First-principles data

melt-quenched amorphous Ta16.2Ti5.8Ge5.2Zr3.4O69.4
functional: r²SCAN
remark: a learned potential made the glass
static dielectric constant: 17.3

melt-quenched amorphous As2S3
functional: r²SCAN
remark: a learned potential made the glass
static dielectric constant: 9.61

melt-quenched amorphous Ta20.2Zr6.1Lu4.3O69.3
functional: r²SCAN
remark: a learned potential made the glass
static dielectric constant: 18.5

melt-quenched amorphous Si20.5Y10.8B4.7O64.1
functional: r²SCAN
remark: a learned potential made the glass
static dielectric constant: 8.14

melt-quenched amorphous Zn32.9Al8.2Sn4.6O54.3
functional: r²SCAN
remark: a learned potential made the glass
static dielectric constant: 12.4

melt-quenched amorphous Si31.1Mg12.7O19.1N37.1
functional: r²SCAN
remark: a learned potential made the glass
static dielectric constant: 9.85

melt-quenched amorphous Hf33.7La3.7O41.9N20.7
functional: r²SCAN
remark: a learned potential made the glass
static dielectric constant: 23.7

melt-quenched amorphous Al23Hf18.1O35.3N23.6
functional: r²SCAN
remark: a learned potential made the glass
static dielectric constant: 15.2